Computed values

hexagonal lanthanum(III) oxide [P-3m1], native O interstitial, charge +1, spin 1/2, about Ci symmetry, nucleus: La with 7 O at 2.28 to 2.73 Å, 2.55 Å from the atom with the most spin, mean of 2 alike
functional: PBEsol on HSE06 geometries
remark: this charge is never the stable one; the isotropic part lacks core polarization
isotropic part of the ¹³⁹La hyperfine tensor: 3.17 MHz
lanthanum-139 axial hyperfine parameter b (with A∥ = a + 2b): 23.6 MHz